We ran transition-state theory on optB88-vdW//r²SCAN+rVV10 on the reaction N-H* + Mo(NtBu)2(NMe2)2 → N-Mo(NtBu)2(NMe2)* + HNMe2 (Mo(NtBu)2(NMe2)2 = bis(tert-butylimido)bis(dimethylamido)molybdenum) at a full inhibitor layer of acetylacetone (enol) (bound by Hacac + NH2* → C5H7O2* + NH3; 3.4 per nm²), less one molecule per cell, on amorphous Si3N4 surface with 4.3 NH2 nm⁻² and 4.3 NH nm⁻² (1.16 nm² cell, gas at 10 Pa) (remark: not checked against measurements; crowded by its periodic images; from a constrained structure, not a true saddle; its edge-sharing tetrahedra may be unusually reactive; one patch of a glass that a learned potential made; the slab has a lower form; with estimated vibrations) and found that its Arrhenius activation energy for reaction from the adsorbed state (250 °C) is 3.29 eV and its base-10 logarithm of the unimolecular rate constant from the adsorbed state in s⁻¹ at 250 °C is -21.0.
When the ligand-exchange equilibrium [TiO(H2O)5]²⁺ + C6H8O7 ⇌ [Ti(C6H7O7)(OH)(H2O)3]²⁺ + 2 H2O in water (ligand, in any protonation state: citrate) is calculated with ωB97M-V/C-PCM//B3LYP-D4 with no outer waters (remark: not checked against measurements, and ωB97M-V/SMD's mean absolute error on binding constants is 8.1 log units), the log_10 K (25 °C) is 1.4.